DFT results

When YAuSnSeS2 (space group Cmcm) is calculated with r2SCAN+rVV10, the cell volume per atom is 24.8 Å³/atom.